Computed values

- Al(acac)Cl2 adsorbed on Al/Cu-terminated η2-CuAl(001) (axes b < c < a), acac: acetylacetonate: RPBE//rev-vdW-DF2 (remark: the same calculation in rev-vdW-DF2 missed its lab check) adsorption energy (negative if bound) -0.49 eV, formation energy (against Al(s), CH4(g), H2O(g), HCl(g) and H2(g)) 1.75 eV
- Al(N(CH3)2)2(CH3) adsorbed on Al-terminated Al3Ti(110) precovered with 8.6 C per nm², supercell area of 1.4 nm²: r2SCAN+rVV10//rev-vdW-DF2 (remark: the same calculation in rev-vdW-DF2 missed its lab check on clean surfaces; the surface itself rearranges; the layer rearranges into a lower form than its reference; the layer has a lower arrangement that the search missed; may include a further rebuilding of the surface) adsorption energy (negative if bound) -4.55 eV, change in adsorption energy from the clean surface (positive if weaker) -1.74 eV
- CH4 adsorbed on fluorinated wurtzite ZnO(0001), with 5.6 bridging F per nm², coverage 0.92 per nm², intact: RPBE-D3//r2SCAN+rVV10 (remark: not checked against measurements; the slab has an unscreened polarization field) adsorption energy (negative if bound) -0.37 eV
- Cl adatom on Si-terminated tetragonal WSi₂(112) at an initial F coverage of 16.9 nm⁻², supercell area of 1.24 nm²: rev-vdW-DF2 (remark: this method missed its lab check on clean surfaces; the surface itself rearranges; the layer rearranges into a higher form than its reference, and a lower one may exist; the layer has a lower arrangement that the search missed; may include a further rebuilding of the surface) adsorption energy (negative if bound) -2.67 eV, change in adsorption energy from the clean surface (positive if weaker) 1.15 eV
- TaF₅ adsorbed on the C₂H₅-precovered Al-terminated Al₃Ta(110) surface (5.0 C₂H₅/nm²), supercell area of 1.4 nm²: RPBE//rev-vdW-DF2 (remark: the same calculation in rev-vdW-DF2 missed its lab check on clean surfaces; the layer rearranges into a higher form than its reference, and a lower one may exist) adsorption energy (negative if bound) 1.24 eV, change in adsorption energy from the clean surface (positive if weaker) 2.12 eV
- RuO₄ on amorphous HfO₂ with fluorine at 6.7 per nm², coverage 0.84 × 10¹⁴ cm⁻², molecular state: RPBE-D3//r2SCAN+rVV10 (remark: not checked against measurements; the gap nearly closes, so it's sensitive to the cell and method; one small patch, and a learned potential made the glass; the surface is metastable, as it has a lower form) adsorption energy (negative if bound) -0.76 eV
- iPrOH adsorbed on bare β-Si3N4(0001), coverage 0.67 × 10¹⁴ cm⁻², molecular state: HSE06-D3//r2SCAN+rVV10 (remark: not checked against measurements; the surface is metastable, as it has a lower form; at best metastable, as a reacted form is lower in r2SCAN+rVV10) adsorption energy (negative if bound) -0.88 eV
- CH₃CHCH₂ on Si/Ti-terminated Ti₅Si₃(0001): optB88-vdW//rev-vdW-DF2 (remark: the same calculation in rev-vdW-DF2 missed its lab check; the program warned about an electronic state) adsorption energy (negative if bound) -1.81 eV, formation energy (against CH4(g) and H2(g)) 0.99 eV
- Ru(CO)₅ adsorbed on the CH₃CH(CH₂)CH₃-precovered Al-terminated RuAl(100) surface (3.1 CH₃CH(CH₂)CH₃/nm²), supercell area of 1.61 nm²: rev-vdW-DF2 (remark: this method missed its lab check on clean surfaces) adsorption energy (negative if bound) -1.71 eV, change in adsorption energy from the clean surface (positive if weaker) 0.47 eV
- CH₄ adsorbed on Si-terminated tetragonal MoSi₂(112) precovered with 6.5 CH₃ per nm², supercell area of 1.24 nm²: r2SCAN+rVV10//rev-vdW-DF2 (remark: the same calculation in rev-vdW-DF2 missed its lab check on clean surfaces; the surface itself rearranges; the layer has a lower arrangement that the search missed; may include a further rebuilding of the surface) adsorption energy (negative if bound) -0.14 eV, change in adsorption energy from the clean surface (positive if weaker) 0.01 eV
- NO adsorbed on Ru(0001) precovered with 2.0 CH2CHCHCH2 per nm², 1.02 nm² cell: RPBE//rev-vdW-DF2 (remark: the same calculation in rev-vdW-DF2 missed its lab check on clean surfaces) adsorption energy (negative if bound) -2.22 eV, change in adsorption energy from the clean surface (positive if weaker) -0.04 eV
- CF₄* on Pt(111): optB88-vdW//rev-vdW-DF2 (remark: the same calculation in rev-vdW-DF2 missed its lab check) adsorption energy (negative if bound) -0.24 eV, formation energy (against HF(g), CH4(g) and H2(g)) 2.22 eV
- SiH3(NMe2) adsorbed on bare RuO2(110), coverage 0.85 per nm², intact: rev-vdW-DF2 (remark: the same calculation in r2SCAN+rVV10 missed its lab check; at best metastable, as a reacted form is lower in r2SCAN+rVV10) adsorption energy (negative if bound) -1.76 eV
- N₂H₄ on CH₂CHCHCH₂/Mo(110) at a precoverage of 1.8 CH₂CHCHCH₂/nm², supercell area of 1.12 nm²: RPBE//rev-vdW-DF2 (remark: the same calculation in rev-vdW-DF2 missed its lab check on clean surfaces; the layer has a lower arrangement that the search missed) adsorption energy (negative if bound) -0.47 eV, change in adsorption energy from the clean surface (positive if weaker) 0.45 eV
- HBr–TiSi₂(131) adsorption system (Strukturbericht C54 substrate, Si/Ti termination, Miller indices in the a < b < c setting): r2SCAN+rVV10//rev-vdW-DF2 (remark: the same calculation in rev-vdW-DF2 missed its lab check; some starts fell apart, so it may be short-lived) adsorption energy (negative if bound) -0.73 eV
- BCl₃ on AlN(0001) with the top Al atoms 75% OH- and 25% H₂O-covered, coverage 1.00 × 10¹⁴ cm⁻², molecular state: r2SCAN+rVV10 (remark: not checked against measurements; the slab has an unscreened polarization field; the surface is metastable, as it has a lower form; a bond of the surface opens) adsorption energy (negative if bound) -1.92 eV